DFT results

Within BEEF-vdW, orthorhombic Nb2W2Mo(010) surface in Fmm2 (film thickness 6.8 Å) is found to have a WF of 4.9 eV.

tetragonal Mg4SnSb(101) surface in P4/mmm (film thickness 15.7 Å) was studied in DFT-LDA, where its WF equals 3.1 eV.

A (111) film of Y6Al2C (film thickness ~11 Å, plane indexed on the ordered lattice, In replacing the outermost Al atoms) was studied in optPBE-vdW, where its WF equals 3.7 eV.

Within BEEF-vdW, rhombohedral TaMo6(10-11) surface in R-3m (film thickness 7.6 Å) is found to have a WF of 4.2 eV.

The (101) surface of CuSn4 in P4/nbm (4.3 Å film) was studied in r2SCAN meta-GGA, where its WF equals 4.4 eV.

Within r2SCAN meta-GGA, the (11-20) surface of TiIr2RhAl4 in R-3m (4.3 Å film) (remark: not the ground state) is found to have a WF of 4.6 eV.

tetragonal La4SnSe3(100) surface in I4/mmm (film thickness 12.3 Å) was studied in DFT (PBEsol), where its WF equals 2.9 eV.

Within HSE12s+SOC, the (11-20) surface of SrPtZn in P-6m2 (4.3 Å film) is found to have a WF of 2.9 eV.